| compound | space group | system | functional | result |
|---|---|---|---|---|
| CaIn2SiO6 | Cc | -3.6% biaxial strain in the (001) plane | HSE06 | theoretical minimum direct energy gap 3.957 eV |
| Zn6SSeTe4 | P3m1 | - | MACE-MPA-0 (machine-learned potential) | lowest q = 0 optical phonon frequency ν_opt (minus sign if imaginary) 25.62 cm^-1 |
| hexagonal Ti2TaC | P63/mmc | at 5 gigapascals | r2SCAN+SOC | electronic density of states near the Fermi level (within about 0.2 eV) 0.864 states/eV per atom |
| tetragonal CaCoGe | P4/nmm | - | r²SCAN | electronic density of states near the Fermi level (within about 0.2 eV) 0.666 states/eV per atom |